monoclinic Mo3Gd2O12 | r²SCAN | avg. on-site spring constant k of Gd 186 N/m | avg. on-site spring constant k of Mo 866 N/m | avg. on-site spring constant k of O 250 N/m
Ta2ZnN4 in #227, conduction electrons | r2SCAN + SOC (remark: The undoped crystal's own electrons and holes change the coefficient by 10 μV/K or more up to 10¹⁸ per cm³ at 600 K and up to 10¹⁹ at 900 K, and the second set's often at heavier doping and lower temperature too. Those values hang on the gap, and on giving electrons and holes the same relaxation time. r2SCAN usually makes a gap too narrow. HSE06 gives these bands a gap of 1.10 eV) | Seebeck coefficient (1e+18 cm⁻³ doping, 600 K) -445 μV/K | Seebeck coefficient (1e+19 cm⁻³ doping, 600 K) -269 μV/K | Seebeck coefficient (1e+20 cm⁻³ doping, 600 K) -109 μV/K